Relaxed structures from a DFT study of these cases:
- an O vacancy with added S near the interface of amorphous HfO2 on amorphous In2O3
- an O vacancy near the interface of amorphous HfO2 on amorphous In2O3

They can include metastable forms and reference structures, such as a clean host or a free molecule. Learned potentials proposed many of the starting structures, and made any amorphous part.

A periodic cell (Hf40In52O157S, charge +1, net moment 1 μB), relaxed in HSE06:
250
Lattice="11 0 0 0 11 0 0 0 26.2338" pbc="T T T"
O 10.879 9.482 0.029
Hf 5.528 5.525 0.346
O 9.532 7.171 0.334
Hf 7.732 8.101 0.28
O 5.792 9.455 0.294
O 10.999 4.512 0.4
O 3.828 6.463 0.54
O 1.039 0.837 0.577
In 9.828 0.221 0.655
O 7.74 0.832 0.737
In 1.757 5.679 0.689
O 2.721 3.671 0.983
O 2.754 9.718 1.111
In 5.737 0.351 1.408
In 0.769 2.872 1.402
In 4.231 8.308 1.41
O 3.793 1.293 1.604
O 6.465 7.143 1.629
O 8.64 9.333 1.72
O 9.898 1.957 1.921
In 10.719 8.343 1.943
In 7.952 2.875 2.049
O 5.573 4.622 2.109
O 1.511 7.281 2.101
In 2.117 0.169 2.466
O 6.13 2.033 2.627
In 4.209 3.085 2.701
O 1.02 4.787 2.874
O 8.305 4.764 2.918
O 0.214 10.18 3.077
O 1.361 1.974 3.283
O 5.636 10.237 3.261
In 6.587 5.915 3.432
O 4.191 7.611 3.392
In 7.465 9.245 3.388
In 10.16 5.335 3.609
In 2.353 6.494 3.816
O 10.084 7.44 3.775
In 10.284 1.49 3.952
O 8.252 2.085 4.128
O 3.498 4.535 4.161
O 7.219 7.573 4.454
O 2.656 10.605 4.522
In 6.339 1.007 4.582
In 1.596 3.634 4.64
O 4.367 2.044 4.653
O 10.463 3.462 4.784
In 4.196 9.1 4.872
In 0.776 9.618 5.046
O 7.88 10.504 4.961
O 2.219 8.085 5.312
O 6.421 5.024 5.404
In 8.3 3.591 5.596
O 1.303 5.607 5.563
O 10.69 0.491 5.697
O 9.224 5.487 5.653
In 8.977 7.515 5.651
In 4.791 3.76 5.813
In 3.198 0.912 6.141
O 5.061 10.719 6.181
O 6.683 2.404 6.254
O 1.815 2.562 6.412
O 10.343 8.923 6.463
O 4.617 7.954 6.637
In 8.977 10.564 6.678
In 10.777 4.952 6.973
In 2.619 6.764 6.998
In 6.011 6.373 7.136
O 4.175 5.247 7.215
O 7.584 7.871 7.161
O 9.642 3.143 7.447
In 0.331 1.601 7.53
O 4.2 2.388 7.461
O 1.877 10.935 7.627
In 5.98 1.398 7.902
In 5.688 9.372 7.884
O 1.555 5.034 8.134
O 7.384 10.781 8.082
O 10.047 6.432 8.274
O 10.111 0.131 8.393
In 2.959 3.641 8.549
O 1.648 7.713 8.55
O 7.267 5.159 8.603
In 0.382 9.327 8.582
O 4.692 10.99 9.024
In 8.26 7.188 9.062
O 5.944 7.694 9.096
O 1.5 2.193 9.361
In 8.709 3.54 9.358
In 2.656 0.382 9.619
O 6.601 2.39 9.629
In 0.654 6.097 9.671
O 9.563 8.877 9.667
O 10.437 4.403 10.044
In 8.605 10.819 9.986
O 4.044 4.229 10.164
In 6.033 4.487 10.175
O 1.372 9.991 10.432
O 9.312 1.829 10.618
In 5.572 0.834 10.887
O 6.656 10.024 10.854
In 0.361 2.905 11.091
In 5.665 8.012 11.149
O 7.918 7.32 11.154
O 7.818 4.272 11.315
O 3.569 7.439 11.252
O 3.6 1.157 11.351
O 0.455 7.163 11.418
O 1.673 4.73 11.561
O 5.727 5.912 11.712
In 9.684 8.28 11.775
In 1.991 8.599 11.839
In 3.649 5.426 11.943
O 9.03 10.291 12.036
In 8.278 2.594 12.421
O 6.739 1.191 12.512
O 0.954 1.597 12.718
In 7.648 5.895 12.717
O 10.237 3.681 12.885
In 0.201 5.518 12.902
In 3.033 2.247 13.055
O 4.434 3.714 13.115
O 5.811 8.68 13.181
In 7.184 10.25 13.187
In 10.493 0.014 13.278
O 0.179 9.06 13.261
O 9.489 6.799 13.363
O 3.096 9.087 13.531
O 9.259 1.563 13.997
O 7.197 3.491 14.169
O 1.616 3.898 14.236
O 3.952 6.095 14.153
O 3.63 1.021 14.619
Hf 0.116 2.655 14.592
O 6.703 6.026 14.559
O 8.704 9.277 14.644
O 0.756 6.426 14.703
Hf 4.5 8.095 14.689
Hf 5.398 4.328 14.788
In 2.229 10.44 14.8
O 0.491 0.551 15.104
Hf 10.416 8.027 15.075
O 6.873 0.336 15.152
Hf 2.4 5.494 15.49
Hf 7.915 2.203 15.588
O 9.679 3.613 15.659
O 1.174 8.837 15.677
O 6.129 8.414 15.849
O 3.598 3.88 15.957
O 3.823 9.743 16.068
Hf 4.918 0.608 16.191
O 5.883 2.592 16.237
O 9.194 6.518 16.239
O 3.302 7.172 16.328
Hf 7.123 6.837 16.435
Hf 8.089 10.068 16.436
O 9.127 0.828 16.566
O 0.913 2.423 16.613
O 5.7 5.346 16.683
O 10.031 9.346 16.852
Hf 9.361 4.739 17.262
O 1.669 5.028 17.327
Hf 2.233 8.537 17.334
Hf 0.055 0.77 17.368
O 8.008 3.236 17.446
O 6.24 10.736 17.523
Hf 2.581 3.137 17.633
O 3.664 1.091 17.653
O 7.846 8.394 17.728
O 1.451 10.418 17.887
Hf 6.226 3.986 17.988
O 0.623 7.469 18.101
O 7.624 5.617 18.248
O 4.439 3.309 18.564
O 10.572 4.449 18.778
Hf 9.915 8.617 18.79
O 8.563 10.379 18.792
O 10.116 1.548 19.04
O 1.549 1.697 18.997
Hf 6.681 9.65 19.088
O 3.071 9.015 19.171
Hf 1.069 5.81 19.316
S 3.578 6.259 19.306
Hf 2.881 0.13 19.36
O 5.936 7.847 19.354
O 2.167 3.959 19.607
O 9.024 7.215 19.903
Hf 0.263 2.911 20.139
O 6.153 4.416 20.113
O 4.935 10.29 20.18
Hf 7.135 6.385 20.258
O 10.515 9.858 20.267
Hf 9.007 0.548 20.445
Hf 4.188 3.535 20.533
O 7.231 1.72 20.612
O 0.493 7.377 20.633
O 3.794 1.56 20.736
Hf 4.27 8.24 20.706
O 7.296 10.188 21.046
O 0.287 4.871 21.154
O 1.941 10.708 21.231
O 8.469 5.088 21.267
O 9.631 2.421 21.352
O 5.495 6.856 21.537
Hf 5.715 0.667 21.625
Hf 0.858 9.043 21.744
Hf 7.473 3.448 21.819
O 3.27 4.65 21.918
Hf 9.906 6.498 21.861
O 1.162 2.434 21.958
O 7.862 7.511 22.064
O 2.807 8.084 22.06
O 5.424 2.76 22.173
O 9.374 0.072 22.402
O 10.035 8.48 22.668
Hf 2.512 1.029 22.831
O 4.265 10.875 22.774
Hf 8.098 9.509 22.9
Hf 1.368 4.417 22.967
O 6.443 4.811 23.083
O 0.718 6.431 23.137
Hf 10.261 1.74 23.303
Hf 6.472 6.812 23.424
O 6.799 0.302 23.485
O 8.239 2.766 23.518
Hf 4.451 4.386 23.611
O 6.152 8.849 23.592
O 0.859 0.57 23.839
O 3.048 2.787 23.797
O 9.312 6.214 23.948
O 1.151 8.99 23.86
O 10.821 3.607 23.97
O 4.57 6.425 24.005
Hf 2.606 7.268 24.034
O 2.546 5.183 24.425
Hf 5.021 10.263 24.593
Hf 10.477 7.834 24.734
O 8.556 8.944 24.816
O 3.167 0.438 24.897
O 3.499 8.904 24.94
O 9.385 1.083 25.024
Hf 7.463 1.746 25.118
In 9.455 4.636 25.294
O 6.896 6.535 25.432
O 5.027 3.887 25.501
O 5.518 1.104 25.585
O 1.246 7.237 25.605
Hf 1.766 10.13 25.553
In 3.596 2.256 25.881
O 7.91 3.522 26.177

A periodic cell (Hf40In52O157S), relaxed in HSE06:
250
Lattice="11 0 0 0 11 0 0 0 26.2338" pbc="T T T"
O 10.874 9.498 0.03
Hf 5.566 5.511 0.347
O 9.535 7.169 0.306
Hf 7.736 8.116 0.255
O 5.803 9.466 0.297
O 0.018 4.539 0.4
O 3.872 6.462 0.536
In 9.84 0.243 0.646
O 1.044 0.846 0.599
In 1.801 5.683 0.575
O 7.742 0.862 0.752
O 2.729 3.677 1.003
O 2.752 9.698 1.123
In 5.739 0.355 1.411
In 0.773 2.905 1.439
In 4.256 8.31 1.394
O 3.792 1.288 1.617
O 6.502 7.14 1.631
O 8.645 9.332 1.708
O 9.907 1.972 1.93
In 10.728 8.321 1.919
In 7.948 2.863 2.05
O 5.583 4.617 2.119
O 1.495 7.212 2.073
In 2.112 0.162 2.465
O 6.124 2.031 2.643
In 4.209 3.083 2.708
O 1.005 4.732 2.906
O 8.308 4.741 2.947
O 0.224 10.148 3.074
O 1.359 1.953 3.309
O 5.642 10.225 3.26
In 6.594 5.91 3.435
O 4.195 7.597 3.373
In 7.473 9.227 3.372
In 10.166 5.324 3.626
In 2.357 6.46 3.788
O 10.072 7.43 3.761
In 10.284 1.478 3.959
O 8.251 2.057 4.129
O 3.496 4.526 4.169
O 7.208 7.57 4.462
O 2.661 10.584 4.527
In 6.34 0.986 4.585
O 4.361 2.033 4.66
In 1.592 3.615 4.664
O 10.451 3.438 4.816
In 4.202 9.079 4.861
In 0.781 9.592 5.039
O 7.888 10.477 4.957
O 2.224 8.055 5.288
O 6.425 5.013 5.407
In 8.302 3.577 5.588
O 1.29 5.593 5.564
In 8.973 7.507 5.644
O 10.696 0.469 5.698
O 9.224 5.481 5.665
In 4.798 3.745 5.817
In 3.201 0.892 6.145
O 5.069 10.708 6.176
O 6.684 2.393 6.251
O 1.819 2.543 6.43
O 10.35 8.901 6.459
O 4.622 7.944 6.629
In 8.985 10.543 6.675
In 10.769 4.937 6.99
In 2.614 6.741 6.984
In 6.012 6.361 7.141
O 4.175 5.235 7.21
O 7.591 7.857 7.168
In 0.33 1.579 7.537
O 4.205 2.373 7.463
O 9.637 3.12 7.452
O 1.882 10.915 7.631
In 5.984 1.379 7.897
In 5.695 9.356 7.884
O 1.559 5.014 8.131
O 7.388 10.767 8.068
O 10.063 6.422 8.293
O 10.116 0.105 8.394
In 2.956 3.616 8.549
O 1.659 7.692 8.543
O 7.268 5.144 8.597
In 0.386 9.298 8.593
O 4.692 10.972 9.016
In 8.27 7.167 9.064
O 5.937 7.673 9.092
O 1.502 2.169 9.366
In 8.707 3.511 9.36
In 2.659 0.358 9.624
O 6.601 2.373 9.623
In 0.68 6.07 9.688
O 9.567 8.861 9.673
O 10.444 4.373 10.023
In 8.606 10.796 9.991
O 4.043 4.218 10.156
In 6.033 4.469 10.169
O 1.379 9.965 10.438
O 9.311 1.803 10.617
O 6.672 10.01 10.82
In 5.577 0.809 10.885
In 0.361 2.887 11.094
O 7.921 7.301 11.148
In 5.673 7.996 11.149
O 7.822 4.249 11.301
O 3.571 7.431 11.27
O 3.607 1.134 11.35
O 0.458 7.161 11.417
O 1.667 4.739 11.529
O 5.733 5.892 11.703
In 9.685 8.262 11.786
In 3.654 5.407 11.947
In 1.995 8.591 11.874
O 9.036 10.27 12.049
In 8.28 2.576 12.423
O 6.748 1.166 12.504
O 0.954 1.581 12.712
In 7.657 5.87 12.71
O 10.235 3.668 12.872
In 0.199 5.503 12.897
In 3.035 2.21 13.068
O 4.439 3.678 13.1
O 5.82 8.682 13.161
In 7.197 10.239 13.213
O 0.19 9.041 13.281
In 10.503 10.995 13.288
O 9.489 6.782 13.356
O 3.095 9.093 13.562
O 9.267 1.556 13.999
O 3.98 6.059 14.123
O 7.203 3.489 14.15
O 1.615 3.881 14.21
O 6.723 6.023 14.548
O 3.621 0.996 14.633
Hf 0.117 2.639 14.599
O 0.76 6.414 14.681
Hf 4.502 8.086 14.692
O 8.725 9.274 14.666
Hf 5.396 4.329 14.774
In 2.229 10.402 14.897
O 6.885 0.343 15.148
O 0.49 0.527 15.103
Hf 10.443 8.02 15.097
Hf 2.402 5.485 15.478
Hf 7.922 2.219 15.594
O 9.688 3.625 15.655
O 1.19 8.777 15.736
O 6.145 8.412 15.832
O 3.6 3.873 15.936
O 3.871 9.735 16.094
Hf 4.923 0.609 16.197
O 5.894 2.604 16.23
O 9.225 6.533 16.244
O 3.29 7.185 16.227
Hf 7.147 6.845 16.419
Hf 8.101 10.089 16.45
O 9.127 0.853 16.572
O 0.909 2.4 16.594
O 5.713 5.361 16.658
O 10.057 9.411 16.879
Hf 9.386 4.748 17.273
O 1.65 5.008 17.296
Hf 0.066 0.738 17.385
O 8.012 3.261 17.445
Hf 2.269 8.457 17.415
O 6.256 10.753 17.516
O 3.672 1.121 17.648
Hf 2.567 3.129 17.621
O 7.864 8.409 17.721
O 1.516 10.41 17.803
Hf 6.22 4.011 17.977
O 0.599 7.457 18.118
O 7.634 5.638 18.235
O 4.423 3.353 18.535
O 10.579 4.455 18.797
Hf 9.915 8.623 18.79
O 8.553 10.397 18.808
O 10.092 1.558 19.042
O 1.496 1.659 18.961
Hf 6.674 9.685 19.105
S 3.55 6.293 19.201
O 2.974 9.093 19.256
Hf 2.88 0.164 19.361
Hf 1.133 5.819 19.358
O 5.97 7.881 19.372
O 2.116 3.893 19.603
O 9.031 7.223 19.913
Hf 0.248 2.918 20.13
O 6.15 4.447 20.094
O 4.92 10.339 20.138
Hf 7.138 6.401 20.241
O 10.535 9.876 20.24
Hf 8.982 0.584 20.45
Hf 4.131 3.667 20.491
O 7.211 1.755 20.611
O 0.504 7.385 20.649
Hf 4.228 8.152 20.625
O 3.794 1.636 20.694
O 7.272 10.232 21.056
O 0.287 4.887 21.181
O 8.448 5.116 21.288
O 1.921 10.774 21.255
O 9.607 2.45 21.354
O 5.496 6.821 21.527
Hf 5.654 0.726 21.578
Hf 0.87 9.076 21.72
Hf 7.444 3.477 21.825
Hf 9.905 6.522 21.852
O 1.122 2.454 21.991
O 3.208 4.66 21.976
O 7.85 7.553 22.061
O 2.817 8.109 22.054
O 5.384 2.824 22.159
O 9.372 0.093 22.397
O 10.039 8.507 22.651
O 4.255 10.941 22.779
Hf 2.476 1.06 22.854
Hf 8.082 9.539 22.896
Hf 1.342 4.439 23.001
O 6.443 4.814 23.13
O 0.708 6.461 23.167
Hf 10.245 1.771 23.3
Hf 6.456 6.827 23.397
O 6.783 0.326 23.499
O 8.217 2.77 23.515
Hf 4.441 4.387 23.613
O 6.154 8.862 23.615
O 3.021 2.807 23.84
O 1.158 9.034 23.833
O 0.838 0.607 23.878
O 9.306 6.244 23.941
O 10.783 3.633 23.994
O 4.55 6.431 23.977
Hf 2.617 7.302 24.005
O 2.511 5.215 24.491
Hf 5.026 10.299 24.574
Hf 10.484 7.862 24.703
O 8.573 8.975 24.81
O 3.158 0.44 24.916
O 3.513 8.919 24.93
O 9.369 1.103 25.028
Hf 7.454 1.764 25.112
In 9.446 4.691 25.321
O 6.89 6.556 25.418
O 5.015 3.892 25.509
O 5.512 1.12 25.603
O 1.272 7.332 25.602
Hf 1.77 10.115 25.559
In 3.582 2.257 25.895
O 7.895 3.56 26.186

A periodic cell (Hf40In52O157S, charge +5, net moment 1 μB), relaxed in HSE06:
250
Lattice="11 0 0 0 11 0 0 0 26.2338" pbc="T T T"
Hf 5.331 5.507 0.202
O 5.756 9.386 0.2
O 3.586 6.513 0.331
O 0.948 0.771 0.447
O 9.453 7.142 0.415
Hf 7.569 8.021 0.387
O 10.799 4.452 0.621
In 9.728 0.134 0.68
O 7.662 0.647 0.656
O 2.593 3.596 0.928
In 1.615 5.58 0.916
O 2.725 9.745 1.07
In 0.661 2.715 1.29
In 5.665 0.288 1.383
O 6.115 7.135 1.537
In 4.086 8.233 1.457
O 3.734 1.266 1.561
O 8.565 9.257 1.735
O 9.772 1.858 1.933
O 5.415 4.607 1.981
In 10.66 8.324 2.004
In 7.883 2.923 2.062
O 1.541 7.402 2.063
In 2.063 0.15 2.476
O 6.11 1.978 2.574
In 4.174 3.04 2.678
O 8.175 4.876 2.748
O 1.015 4.937 2.923
O 0.165 10.167 3.032
O 1.263 1.982 3.199
O 5.515 10.2 3.217
In 6.379 5.914 3.372
O 4.13 7.548 3.441
In 7.376 9.327 3.41
In 10.031 5.285 3.529
O 10.125 7.376 3.787
In 2.232 6.573 3.852
In 10.181 1.571 3.99
O 3.492 4.497 4.115
O 8.178 2.277 4.175
O 7.2 7.556 4.302
O 2.583 10.648 4.507
In 6.29 1.075 4.606
O 4.347 2.032 4.635
In 1.604 3.633 4.567
O 10.481 3.537 4.766
In 4.12 9.12 4.868
O 7.846 10.628 4.904
In 0.699 9.673 5.048
O 2.148 8.159 5.315
O 6.351 5.046 5.364
In 8.907 7.522 5.548
O 9.182 5.501 5.635
O 1.384 5.619 5.579
O 10.61 0.528 5.691
In 8.17 3.679 5.735
In 4.722 3.771 5.806
In 3.157 0.929 6.148
O 4.992 10.702 6.146
O 6.613 2.427 6.319
O 1.762 2.58 6.361
O 10.241 8.938 6.414
O 4.553 7.958 6.639
In 8.9 10.574 6.677
In 10.824 4.936 6.819
In 2.631 6.802 6.972
In 5.959 6.388 7.147
O 7.548 7.88 7.07
O 4.13 5.257 7.201
In 0.284 1.655 7.53
O 4.137 2.393 7.459
O 9.688 3.238 7.517
O 1.816 10.984 7.634
In 5.59 9.436 7.868
In 5.935 1.462 8.005
O 1.484 5.059 8.141
O 7.328 10.81 8.075
O 10.049 0.185 8.377
O 9.808 6.05 8.427
O 1.511 7.77 8.407
In 2.93 3.694 8.534
In 0.397 9.48 8.548
O 7.195 5.18 8.567
O 4.635 0 9.048
In 8.18 7.317 9.007
O 5.961 7.772 9.06
O 1.471 2.236 9.355
In 9.016 4.081 9.386
In 0.585 6.267 9.541
In 2.65 0.451 9.647
O 9.61 8.861 9.59
O 6.435 2.331 9.787
In 8.585 10.922 9.968
O 4.044 4.343 10.088
In 6.065 4.404 10.162
O 1.378 10.019 10.415
O 10.685 4.627 10.526
O 9.399 1.958 10.59
O 6.659 10.075 10.863
In 5.499 0.846 11
In 0.393 2.776 11.146
O 7.955 7.4 11.118
In 5.694 8.045 11.122
O 3.611 7.465 11.215
O 7.922 4.331 11.256
O 3.532 1.2 11.432
O 0.602 7.136 11.399
O 5.795 5.928 11.645
In 9.776 8.295 11.685
In 2.053 8.647 11.815
In 3.731 5.451 11.87
O 1.949 4.303 12.034
O 9.081 10.3 11.966
In 8.325 2.61 12.376
O 6.794 1.205 12.544
In 7.698 5.957 12.641
In 0.2 5.441 12.727
O 0.945 1.539 12.813
O 10.269 3.62 13.004
In 2.974 2.474 13.053
O 4.585 3.745 13.09
In 7.249 10.258 13.13
O 5.852 8.71 13.164
O 0.213 9.066 13.215
In 10.481 0.004 13.285
O 9.563 6.813 13.284
O 3.133 9.176 13.495
O 9.223 1.52 14.021
O 7.289 3.518 14.147
O 4.013 6.177 14.066
O 6.793 6.062 14.501
O 1.599 3.83 14.586
O 0.845 6.44 14.551
Hf 0.085 2.622 14.654
Hf 5.522 4.353 14.726
Hf 4.551 8.203 14.658
O 8.761 9.278 14.66
O 3.494 1.246 14.78
In 2.252 10.512 14.762
Hf 10.483 7.99 14.962
O 6.837 0.326 15.15
O 0.441 0.52 15.162
Hf 2.524 5.567 15.254
Hf 7.932 2.232 15.583
O 9.703 3.583 15.737
O 1.141 8.93 15.703
O 6.219 8.441 15.837
O 3.738 3.972 15.863
O 3.929 9.83 15.935
Hf 4.973 0.599 16.127
O 5.926 2.619 16.242
O 9.303 6.577 16.24
O 3.216 7.277 16.204
Hf 7.221 6.843 16.353
Hf 8.025 10.055 16.422
O 9.031 0.841 16.599
O 5.799 5.397 16.649
O 0.964 2.26 16.84
O 10.029 9.526 16.947
Hf 10.934 0.521 17.241
Hf 2.805 2.862 17.322
Hf 9.412 4.759 17.318
Hf 2.13 8.557 17.425
O 8.056 3.23 17.503
O 2.253 5.182 17.491
O 6.166 10.669 17.509
O 3.697 1.083 17.733
O 7.845 8.37 17.79
Hf 6.297 4.012 17.966
O 1.55 10.512 18.021
S 3.288 6.049 18.214
O 0.593 7.652 18.217
O 7.668 5.652 18.253
O 4.443 3.472 18.5
O 10.628 4.383 18.722
Hf 9.897 8.555 18.766
O 8.447 10.495 18.762
O 10.528 1.404 19.121
Hf 6.654 9.626 19.083
O 3.201 8.878 19.196
O 2.169 2.981 19.421
Hf 3.038 10.838 19.443
O 3.178 5.621 19.681
O 5.944 7.852 19.71
O 9.099 7.154 19.984
Hf 0.246 3.122 20.092
O 6.215 4.363 20.09
O 10.364 9.862 20.238
O 4.998 10.347 20.165
Hf 9.078 0.575 20.326
Hf 7.185 6.294 20.254
Hf 4.029 3.419 20.432
O 7.235 1.639 20.594
O 3.784 1.44 20.848
O 0.492 7.741 21.098
O 7.243 10.094 21.088
Hf 1.918 6.423 21.196
O 1.914 10.628 21.159
O 9.588 2.453 21.3
O 0.419 4.899 21.284
O 8.522 5.064 21.323
Hf 4.867 8.36 21.461
Hf 5.739 0.666 21.626
O 5.614 6.525 21.715
Hf 7.51 3.392 21.76
O 3.179 4.586 21.894
Hf 9.862 6.552 21.874
O 1.093 2.36 22.034
O 5.416 2.755 22.128
O 7.887 7.475 22.084
Hf 0.334 9.652 22.075
O 3.178 7.626 22.2
O 9.511 10.936 22.294
Hf 2.559 0.923 22.722
O 4.261 10.607 22.662
O 9.889 8.469 22.947
Hf 8.009 9.467 22.897
O 1.175 6.21 23.078
Hf 1.432 4.121 23.201
O 6.626 4.656 23.218
O 5.904 8.668 23.24
Hf 10.184 1.73 23.277
O 8.215 2.518 23.425
O 6.754 0.135 23.499
O 0.793 0.248 23.527
Hf 4.567 4.273 23.558
Hf 6.731 6.613 23.577
O 3.065 2.674 23.715
O 9.399 6.119 23.944
O 1.152 8.766 23.971
O 10.804 3.46 24.172
O 4.802 6.24 24.26
Hf 2.678 7.044 24.379
O 2.731 4.947 24.511
Hf 4.954 10.177 24.598
O 3.11 0.369 24.764
O 8.116 8.641 24.774
O 9.353 0.875 24.944
Hf 10.391 7.798 24.916
O 3.472 8.842 24.993
Hf 7.428 1.625 25.124
O 5.053 3.731 25.438
In 9.362 4.651 25.436
O 5.44 1.012 25.529
Hf 1.728 10.084 25.536
O 7.047 6.244 25.584
O 1.033 6.856 25.596
In 3.568 2.208 25.852
O 7.929 3.336 26.148
O 10.801 9.417 26.222

A periodic cell (Hf40In52O158), relaxed in r2SCAN:
250
Lattice="11 0 0 0 11 0 0 0 26.2338" pbc="T T T"
O 5.811 9.374 0.1
Hf 5.346 5.469 0.161
O 9.467 7.074 0.278
Hf 7.545 7.996 0.3
O 0.893 0.704 0.432
O 3.663 6.502 0.406
O 2.356 3.617 0.583
In 9.707 0.053 0.669
O 7.621 0.679 0.702
O 10.519 4.558 0.854
In 1.715 5.628 0.884
O 2.743 9.742 1.012
In 0.581 2.713 1.18
In 5.581 0.236 1.328
O 3.676 1.34 1.502
O 6.148 7.112 1.487
In 4.141 8.258 1.526
O 8.579 9.22 1.63
O 9.764 1.831 1.876
O 5.356 4.504 1.917
In 10.682 8.296 1.92
In 7.804 2.747 2.038
O 1.594 7.443 2.11
In 2.039 0.129 2.422
O 6.045 1.807 2.665
In 4.196 2.947 2.775
O 1.171 4.883 2.834
O 5.28 9.81 2.917
O 7.99 4.651 3.039
In 10.048 5.146 3.016
O 0.122 10.143 2.995
O 1.253 1.98 3.125
In 7.3 9.282 3.298
In 6.075 5.958 3.38
O 4.211 7.284 3.472
O 10.04 7.157 3.575
In 10.211 1.504 3.949
In 2.231 6.493 3.865
O 8.179 2.057 4.131
O 3.502 4.427 4.165
O 7.153 7.518 4.24
O 2.608 10.588 4.443
In 1.548 3.597 4.556
O 10.374 3.598 4.562
In 6.322 1.035 4.737
O 4.348 1.959 4.702
In 4.155 9.013 4.836
O 7.761 10.473 4.892
In 0.743 9.639 5.039
In 8.058 3.83 5.251
O 6.222 5.09 5.33
O 2.2 8.095 5.296
In 8.897 7.432 5.406
O 1.356 5.552 5.582
O 10.617 0.464 5.675
In 4.682 3.727 5.892
O 9.032 5.482 5.957
O 5.035 10.634 6.087
In 3.168 0.839 6.157
O 1.759 2.476 6.289
O 6.631 2.537 6.293
O 10.266 8.804 6.303
O 4.597 7.89 6.636
In 8.926 10.428 6.645
In 10.782 4.887 6.85
In 2.68 6.71 6.97
O 7.615 7.919 7.056
In 6.039 6.351 7.157
O 4.183 5.192 7.348
In 0.33 1.571 7.546
O 4.124 2.325 7.53
O 1.86 10.872 7.63
O 9.916 3.156 7.689
In 5.687 9.4 7.826
In 6.014 1.512 8.008
O 7.365 10.846 8.043
O 1.536 4.981 8.11
O 10.097 0.081 8.366
O 1.531 7.697 8.364
O 7.197 5.194 8.623
In 0.425 9.392 8.633
In 2.946 3.621 8.674
O 9.853 5.908 8.672
In 8.225 7.264 9.039
O 4.711 10.964 9.048
O 6.043 7.765 9.08
O 1.521 2.088 9.41
In 9.102 4.009 9.448
In 0.728 6.181 9.574
O 9.579 8.84 9.604
In 2.708 0.294 9.668
O 6.379 2.403 9.822
In 8.623 10.843 9.95
In 6.029 4.457 10.2
O 3.92 4.367 10.31
O 9.317 1.944 10.55
O 1.414 9.911 10.489
O 0.168 4.459 10.712
O 6.741 10.1 10.872
In 5.524 0.834 10.987
O 3.702 7.585 11.099
In 5.772 8.098 11.139
In 0.293 2.423 11.157
O 7.98 7.42 11.204
O 8.004 4.354 11.251
O 0.458 7.211 11.286
O 3.55 1.176 11.443
O 5.869 5.936 11.696
In 9.78 8.324 11.805
In 3.819 5.649 12.009
In 2.038 8.469 11.974
O 9.177 10.356 11.981
In 8.306 2.616 12.426
O 6.76 1.232 12.58
In 0.16 5.415 12.728
In 7.795 5.939 12.709
O 0.904 1.397 12.862
O 10.195 3.587 13.003
O 2.075 6.159 13.044
In 3.018 2.302 13.148
O 4.426 3.817 13.132
O 5.886 8.757 13.171
In 7.281 10.298 13.163
O 9.664 6.775 13.392
O 0.274 8.947 13.435
O 3.19 9.116 13.568
In 10.384 10.838 13.599
O 1.595 3.759 14.042
O 9.239 1.562 14.098
O 7.267 3.582 14.12
O 4.349 6.238 14.19
O 6.92 6.111 14.54
O 8.778 9.54 14.609
Hf 0.084 2.635 14.675
Hf 5.503 4.46 14.741
Hf 4.643 8.241 14.735
O 3.526 1.131 14.768
In 2.292 10.39 14.912
Hf 2.518 5.647 15.031
O 6.834 0.476 15.216
O 0.516 0.55 15.266
O 0.635 6.195 15.34
Hf 10.626 7.904 15.332
Hf 7.879 2.338 15.64
O 9.71 3.638 15.769
O 3.427 4.005 15.802
O 6.375 8.602 15.804
O 1.286 8.876 15.895
O 4.095 9.844 15.951
O 5.753 2.753 16.147
Hf 4.954 0.657 16.197
O 3.23 7.209 16.232
O 9.15 6.613 16.283
Hf 7.168 6.902 16.403
Hf 8.017 10.175 16.43
O 5.736 5.493 16.548
O 9.062 0.99 16.664
O 1.033 2.372 16.852
O 9.999 9.643 16.858
Hf 10.985 0.539 17.296
Hf 9.324 4.821 17.327
O 7.848 3.422 17.438
Hf 2.896 2.917 17.477
O 6.178 10.776 17.57
O 3.464 0.937 17.67
Hf 2.125 8.102 17.69
O 0.162 7.597 17.794
O 7.854 8.469 17.815
O 3.784 4.794 17.922
Hf 5.982 4.155 18.017
O 1.39 10.309 18.215
O 7.537 5.766 18.271
O 4.846 2.642 18.721
Hf 9.802 8.62 18.732
O 8.488 10.587 18.741
O 10.495 4.359 18.766
O 2.114 6.508 18.958
Hf 6.685 9.697 19.109
O 10.6 1.412 19.181
O 4.36 5.145 19.209
O 3.288 8.844 19.335
O 2.212 3.147 19.447
Hf 2.988 10.799 19.433
O 6.021 7.89 19.688
O 9.148 7.153 19.95
Hf 0.264 3.149 20.08
O 6.425 4.29 20.19
Hf 7.229 6.284 20.247
O 5.013 10.365 20.194
O 10.29 9.84 20.3
Hf 9.078 0.611 20.371
Hf 4.201 3.396 20.423
O 7.269 1.65 20.672
Hf 1.969 6.343 20.797
O 3.695 1.423 20.885
O 7.334 10.174 21.041
O 0.555 7.739 21.142
O 1.87 10.655 21.173
O 9.593 2.506 21.327
O 0.464 4.95 21.259
O 8.61 5.09 21.348
Hf 4.779 8.276 21.298
Hf 5.702 0.697 21.615
O 3.146 4.676 21.748
O 5.604 6.483 21.675
Hf 7.562 3.434 21.757
Hf 9.919 6.576 21.887
O 7.891 7.539 22.01
O 1.022 2.42 22.063
O 5.402 2.775 22.143
O 3.116 7.504 22.112
Hf 0.341 9.648 22.056
O 9.507 10.995 22.333
Hf 2.533 1.003 22.712
O 4.219 10.74 22.695
Hf 8.002 9.493 22.835
O 9.874 8.524 23.007
O 5.812 8.738 23.035
Hf 1.323 4.251 23.157
O 6.634 4.701 23.204
Hf 10.195 1.773 23.314
O 0.597 6.254 23.339
Hf 4.548 4.408 23.439
O 6.758 0.153 23.485
O 8.238 2.564 23.49
O 0.778 0.273 23.565
Hf 6.796 6.681 23.551
O 3.03 2.78 23.656
O 9.123 6.158 23.903
O 1.239 8.773 23.865
Hf 2.692 7.171 24.215
O 10.815 3.499 24.276
O 2.717 5.137 24.301
O 4.857 6.341 24.274
Hf 4.968 10.192 24.528
O 7.823 8.52 24.632
O 3.081 0.402 24.767
Hf 10.523 7.612 24.789
O 3.51 8.862 24.944
O 9.327 0.853 24.967
Hf 7.419 1.614 25.104
O 4.976 3.783 25.322
O 5.426 1.028 25.504
In 9.131 4.791 25.517
Hf 1.712 10.076 25.484
O 7.118 6.122 25.6
O 1.224 7.027 25.677
In 3.547 2.248 25.756
O 10.781 9.344 26.088
O 7.8 3.328 26.184
